Computed values

r²SCAN+rVV10 predicts that Ag4 O5 Te1 [No. 15] has a shear modulus G of 13 GPa and an elastic modulus of 37 GPa.